DFT results

Crystal; Case; Theory; Remark; Piezoelectric constant e33 [C/m²]; Piezoelectric constant e31 [C/m²]; Piezoelectric constant e32 [C/m²]; Piezoelectric constant e15 [C/m²]; Piezoelectric constant e24 [C/m²]
Pca2₁ HfO2 with 6.25% Y on cation sites, compensated by vacancies on 1.56% of O sites; fully relaxed (zero stress), one Hf30Y2O63 SQS realization, single ferroelectric domain, Voigt axes 1 ∥ long lattice vector and 3 ∥ P counted from fluorite; r2SCAN+rVV10; not checked against measurements; -1.34; -1.35; -1.39; -0.19; 0.60